Calculated properties

CuAu-I ordered InGaAs2 (space group P-4m2), As on Ga's site, an ordered alloy, in its lowest form at each charge by DD-r2SCAN (remark: not checked against measurements) -> lowest principal elastic dipole moment at charge +2 and E<sub>F</sub> = E<sub>v</sub> (positive sign: defect expands the lattice) 0.3 eV, second-largest principal value of the elastic dipole tensor P<sub>ij</sub> at q = +2 with the Fermi level at the valence band edge (positive sign for expansion) 5.2 eV, largest principal value of the elastic dipole tensor in charge state +2 with the Fermi level at the VBM (positive for lattice expansion) 5.2 eV